DFT results

## Mg7In [P-6m2]
mBEEF results
electronic density of states near the Fermi level (within about 0.4 eV): 0.394 states/eV per atom

## La$_2$Ir$_2$Cu(100) surface [Immm, No. 71], film thickness 6.4 Å
r2SCAN meta-GGA results
average nearest-neighbour interatomic distance: 2.647 Å
slab thickness between the outermost nuclei: 4.738 Å
shortest interatomic contact: 2.465 Å

## NaHCN2 [Pbcm], neutral N-on-C antisite, 40-atom cell, from the pure elements
HSE06 hybrid DFT results
defect formation enthalpy ΔH$_f$: 2.5 eV

## Pt$_2$AgGa$_2$(100) surface [P4/mbm, No. 127], film thickness 11.1 Å
HISS results
calculated band-gap energy: 0.0 eV

## Yb2CN2O2 [P-3m1], B substituting for C, 1 in 4
r2SCAN meta-GGA results
lattice constant a: 3.635 Å
cell parameter along the c axis: 8.154 Å
average nearest-neighbor distance at the 2-coordinate dopant site: 1.334 Å

## Y$_2$CuGa [P4/mmm, No. 123]
r2SCAN+SOC results
electronic density of states near the Fermi level (within about 0.2 eV): 0.612 states/eV per atom
Fermi velocity averaged over the Fermi surface: 3.995 10⁵ m/s

## Ni2 Si2 Sm1 [I4/mmm], (100)-oriented surface, 4.0 Å thick layer
r2SCAN+SOC results
workfunction: 3.9 eV

## Ba$_2$Au$_2$SnAs [P-6m2, No. 187], Va$_{\mathrm{As}}$ (q = 0) defect, 24 atoms per supercell
r2SCAN meta-GGA results
average nearest-neighbor outward relaxation at the defect site: 0.267 Å
maximum host-atom displacement: 0.267 Å

## TaRuCu$_2$Pt$_2$ [Imm2, No. 44]
r2SCAN meta-GGA results
electronic density of states near the Fermi level (within about 0.4 eV): 0.749 states/eV per atom
maximum zone-centre phonon frequency ω$_{max}$ of the modelled cell: 378.8 cm-1

## CaAl$_2$O$_4$ [P2$_1$/m, No. 11], P$_{\mathrm{O}}$ defect (site 2 of 4), dopant: P, 12.5%
DFT (PBEsol) results
remark: doubtful
total spin magnetic moment of the cell: 0.121 μB
maximum spin magnetic moment on a single atom: 0.054 μB

## Zr$_2$PdGa(110) surface [P4/mmm, No. 123], film thickness 8.5 Å
r2SCAN+SOC results
workfunction: 3.8 eV

## ordered Cd$_{0.4}$Hg$_{0.4}$Zn$_{0.2}$Se [I-4m2, No. 119]
DFT (PBEsol) results
Voigt–Reuss–Hill shear modulus: 16.55 GPa
polycrystalline Young's modulus (Hill): 45.04 GPa
elastic constant C$_{11}$: 80.27 GPa
elastic constant C$_{12}$: 33.01 GPa
elastic constant C$_{13}$: 47.93 GPa